Computed values

Task: estimate the RPBE at r²SCAN's lattice result for $\mathrm{N_{O}}$ in monoclinic HfO$_{2}$ (charge -1, at a 4-fold site of O, C1 symmetry).
Answer: mean distance from N to 4 Hf neighbours (for the defect's N) 2.134 Å